Simulation summary

crystal; symmetry; case; theory; result
MgHfF6; Fm-3m; (100) surface, ending in half a plane of F over MgHfF4; r2SCAN; surface energy 0.4 J/m2
monoclinic Mn4CoO8; C2/m; -; r2SCAN; net magnetic moment 0.2 μB/atom
Zn(Ga0.25Rh0.75)2O4; Fd-3m; randomly substituted solid solution; HSE06; calculated band gap 3.2 eV
orthorhombic FeHfP; Pnma; (001) surface plane, Fe termination above P; r2SCAN; moment within spheres of topmost atoms (Fe) 2.76 μB